Computed values

Formula, Symmetry, Theory, Result
MgPt4Zn8, I4/mmm, DFT-r2SCAN, interband ε2 (0.5 eV) 75; interband ε2 (0.75 eV) 28; interband ε2 (1 eV) 17; interband ε2 (1.25 eV) 12; interband ε2 (1.5 eV) 8.4; interband ε2 (2 eV) 7.5
Cr3Rh5, Cmmm, DFT-r2SCAN, bulk modulus 208 GPa
(C4H4N2)(C6H2O4Cl2), P-1, r²SCAN+rVV10, mean Bader charge (C) 0.60 e; mean Bader charge (H) 0.30 e; mean Bader charge (O) -1.19 e; mean Bader charge (N) -1.29 e; mean Bader charge (Cl) -0.21 e
CsCr5Se8, C2/m, DFT-r2SCAN, energy above hull 0.0 meV/atom; cohesive energy 3.71 eV/atom; density 5.42 g/cm³
Sr2PuHfO6, C2/m, DFT-r2SCAN, magnetisation 0.32 T
TaTeCl9, P-1, r²SCAN+rVV10, gap slope with pressure -93.7 meV/GPa; calculated gap slope with log volume 1.23 eV; calculated least direct gap slope with log volume 0.99 eV; hydrostatic bulk modulus 13.1 GPa
Ni2RuCu, P4/mmm, DFT-r2SCAN, permittivity at 633 nm (ε1) -24; permittivity at 633 nm (ε2) 32
Ba3Sn11, Immm, DFT-r2SCAN, resistivity times mean free path along worst axis 35.3 ×10⁻¹⁶ Ω m²
Sc3CO2, Immm, DFT-r2SCAN, interband ε2 (3 eV) 4.3; interband ε2 (5 eV) 6.1
K8AlSb4, Fd-3m, r²SCAN+rVV10, states at the Fermi level 1.04 per eV per atom
ScMg15, P-6m2, DFT-r2SCAN, resistivity times mean free path along worst axis 30.6 ×10⁻¹⁶ Ω m²
KAg3Cl6, Cmmm, DFT-HSE06, calculated band gap 0.00 eV